Calculated properties

a regular Si-Si bond with added 2 H near the interface of SiO2 on Si(001) (model 2), 1.9 Å into the Si from interface 1 by HISS (remark: one site in one model; one charge is only metastable; the defect moves or rebonds away from this site; the same calculation in HSE06 missed its lab check) -> E(+2/0) − EV, with EV of Si -0.66 eV, E(+1/0) − EV, with EV of Si -1.70 eV